Simulation summary

Crystal; Space group; Theory; Result
RuIr2Zn9 (10-10); #194; DFT (r2SCAN); surface energy 1.15 J/m²
Ti5ReO12; P-1; r2SCAN+U; bulk modulus 183 GPa